Simulation summary

[ωB97M-V//ωB97X-D3(BJ)] gaseous Cu(nacnac)(SMe2), name: (dimethyl sulfide)(N,N'-dimethyl-2,4-pentanediiminato)copper: weight of N-centered 2p orbitals in the vertical-ionization hole orbital = 46 %, weight of C-centered 2p orbitals in the vertical-ionization hole orbital = 42 %, weight of H-centered 1s orbitals in the vertical-ionization hole orbital = 5 %, hole-orbital RMS radius (vertical ionisation) = 2.1 angstrom